Calculated properties

## tantalum niobium phosphide (Ta2NbP) [#63]
PET-OMAD-S (machine-learned potential) results
lowest optical phonon at the zone centre (negative if imaginary): 100.5 cm⁻¹

## MnRhNiAl [F-43m]
PBEsol results
lowest optical phonon at the zone centre (negative if imaginary): 185.2 cm⁻¹

## Al6P5Sb [#5]
PBEsol results
lowest optical phonon at the zone centre (negative if imaginary): 93.35 cm⁻¹

## zirconium nickel germanide (ZrNiGe) [#129]
PET-OMat-S (machine-learned potential) results
lowest optical phonon at the zone centre (negative if imaginary): 109.7 cm⁻¹